Calculated properties

* VSSe, isolated sheet: PET-OMat-S (machine-learned potential) (remark: doubtful: it includes the strain energy of another functional's geometry) formation energy -0.78 eV per atom
* SnTe2, sheet, two layers, parallel, Te over Te: LDA (remark: doubtful) density of states within about 0.2 eV of the Fermi energy 0.521 states/eV per atom
* AlInPAs (R3m, #160): LDA hole eff. mass (directional harmonic avg.) 0.165 m_e
* Sr2ZrSnO6 (P4/mmm, #123): PBE theoretical band gap 3.36 eV
* CsSnIClBr (Pmm2, #25), superlattice with 2/2 periodicity: r2SCAN m_e* 0.22 m_e
* Mo2TeSSe2 (R3m, #160), superlattice with 1/1 periodicity: LDA B_0 54 GPa
* In4AlGaSb6 (P3m1, #156), superlattice with 1/1 periodicity: PET-OMat-S (machine-learned potential) average volume per atom 34.4 Å³ per atom
* Al2PbGeI2, sheet: PBE+D3(BJ) (remark: doubtful) workfunction 3.85 eV
* Mn2CoNiSi2 (P-6m2, #187), superlattice with 1/1 periodicity: RPBE density of states within about 0.4 eV of the Fermi energy 0.717 states/eV per atom, spin polarization near the Fermi level -17.46 %, maximum local spin moment 2.092 μB
* SnPbGeSi (Pmm2, #25), superlattice with 3/3 periodicity: SCAN (remark: doubtful: the k-mesh, or the interpolation on it, may be too coarse) density of states within about 0.4 eV of the Fermi energy 0.079 states/eV per atom
* cubic BaTiO3 (Pm-3m): PBE m_e* 0.60 m_e; vs measured: BaTiO3 (P4mm): electron mass 6.5 m_e
* LiBiSn2O6 (R3): r2SCAN D_calc 7.261 g/cm^3, average nearest-neighbor distance ⟨d_NN⟩ 2.090 Å, lattice parameter a 5.572 Å, c-axis lattice parameter 14.02 Å, average distance d_avg from Sn to the 3 nearest atoms 2.038 Å
* BiSbSe2Te, isolated sheet: rVV10 EA 5.02 eV
* HfTiCN (P3m1, #156), superlattice with 1/1 periodicity: PBE density of states within about 0.4 eV of the Fermi energy 0.370 states/eV per atom
* MoS2, isolated sheet, parallel-stacked bilayer with S in the hollow position: LDA (remark: doubtful) ionization potential 5.42 eV
* IrO2, isolated sheet, two monolayers in the same orientation, oxygen above oxygen: r2SCAN+D3(BJ) lattice parameter a 3.125 Å, average nearest-neighbor distance ⟨d_NN⟩ 2.017 Å, thickness t measured between outermost atomic centres 6.476 Å, center-to-center interlayer distance 4.662 Å
* Sc2InN3 (Immm, #71): PBEsol m_e* 0.41 m_e
* CoRh (P4/nmm, #129), superlattice with 4/4 periodicity: PBE D_calc 10.68 g/cm^3, average nearest-neighbor distance ⟨d_NN⟩ 2.547 Å, lattice parameter a 2.665 Å, c-axis lattice parameter 14.17 Å, average distance d_avg from Co to the 12 nearest atoms 2.552 Å, average distance d_avg from Rh to the 12 nearest atoms 2.676 Å
* Cd3ZnS2Se2 (Pm): PBE hole eff. mass (directional harmonic avg.) 0.226 m_e
* NbVO4 (Cmmm, #65), superlattice with 1/1 periodicity: PBEsol formation energy -2.59 eV per atom
* SnS2, isolated sheet, 180°-twisted bilayer, S-on-Sn stacking: HSE06@PBE EA 5.07 eV
* MnP-type PdGe: r2SCAN+rVV10 density of states within about 0.4 eV of the Fermi energy 0.269 states/eV per atom
* Co2Cu2AlIn (P3m1, #156), superlattice with 2/2 periodicity: PBEsol density of states within about 0.4 eV of the Fermi energy 0.911 states/eV per atom, spin polarization near the Fermi level -52.91 %, maximum local spin moment 1.494 μB
* TaS2, isolated sheet, bilayer, parallel stacking, S over Ta: LDA workfunction 5.34 eV
* YAlO3 (R-3c): SevenNet-0 (machine-learned potential) formation energy -3.32 eV per atom; vs measured: YAlO3 (perovskite, Pnma): formation enthalpy -1813.4 kJ/mol (298 K)
* InGaPSb (P3m1): PBE formation energy -0.16 eV per atom
* GaSe, isolated sheet, two monolayers stacked with a 180° twist, selenium over hollow sites: PBE+D3(BJ) adhesion energy between the two layers 0.296 J m-2
* C, isolated sheet, two monolayers in the same orientation, carbon above carbon: r2SCAN (remark: doubtful) workfunction 4.33 eV
* HgZnSeS (R3m), 1 + 1 superlattice: PBEsol+D3 formation energy -0.41 eV per atom
* MnFe3Pt2Co2 (Amm2): PBEsol average volume per atom 12.4 Å³ per atom
* CdHgZn2Se2Te2 (Pc), 2 + 2 superlattice: r2SCAN hole eff. mass (directional harmonic avg.) 0.172 m_e
* In2IBr (Amm2, #38), superlattice with 1/1 periodicity: PBEsol formation energy -0.65 eV per atom